Y₂ScInN₄(100) slab (I-4m2, tetragonal), 4.8 Å thick; PBE0+D3(BJ); calculated bandgap energy 2.62 eV
Bi₂InSbS₆ (Cm, monoclinic); TPSS; calculated bandgap energy 0.90 eV
CuGaSSe (Cc), (010) surface, 3.8 Å film; GGA-PBEsol; calculated bandgap energy 2.08 eV; vs observed: bulk CuGaSSe (I-42d): optical gap = 1.92 eV (temperature not clearly stated, probably 77 K, absorption)
B2NAs (Cm); GGA-PBEsol; calculated bandgap energy 0.00 eV
BiCuSeO (P4/nmm), (100) surface, 5.8 Å film; GGA-PBEsol; calculated bandgap energy 0.00 eV; vs observed: bulk BiCuSeO (ZrSiCuAs type, P4/nmm): band gap = 0.82 eV
SnSi3 (R3m), (11-20) surface, 4.0 Å film, hydrogen-capped; GGA-PBE; calculated bandgap energy 2.04 eV
ordered In₀.₅Ga₀.₅S (R3m, rhombohedral), atomically thin sheet, N = 3 layers; HSE06@PBE; calculated bandgap energy 1.91 eV
ordered In₀.₅Ga₀.₅Sb(11-20) slab (P3m1, trigonal), 4.4 Å thick; LDA; calculated bandgap energy 1.28 eV; vs observed: bulk In0.5Ga0.5Sb (alloy, F-43m): band gap = 0.43 eV
CSiO₄ (C222₁, orthorhombic); GGA-PBEsol; calculated bandgap energy 6.38 eV
rock-salt NbC (Fm-3m), (001) surface, 13.4 Å film; LDA; calculated bandgap energy 0.00 eV; vs observed: bulk NbC (NaCl type, Fm-3m): band gap = 0 eV (a metal, no gap)
zincite (zinc monoxide), (10-10) slab, 11.4 Å thick; GGA-PBE; calculated bandgap energy 0.91 eV; vs observed: bulk ZnO (wurtzite, P63mc): band gap = 3.35 eV (300 K, direct)
zinc-blende aluminium arsenide(110) slab (F-43m, cubic), 8.1 Å thick; r²SCAN; calculated bandgap energy 1.51 eV; vs observed: bulk AlAs (zincblende, F-43m): band gap = 2.23 eV (0 K)
wurtzite CdSe (P63mc), (10-10) surface, 7.5 Å film; GGA-PBE; calculated bandgap energy 1.37 eV; vs observed: bulk CdSe (P63mc): band gap = 1.7 eV (bulk)
W2Mo3, (100) film, about 13 Å thick ({211} on the underlying cubic axes), with Co for the outermost Mo; GGA-PBE; calculated bandgap energy 0.00 eV
Ag2IBr (P4/nmm), (100) surface, 6.4 Å film; HSE06@PBE; calculated bandgap energy 1.45 eV
SnGeSTe(010) slab (Cm, monoclinic), 8.4 Å thick; HSE06@PBE; calculated bandgap energy 1.32 eV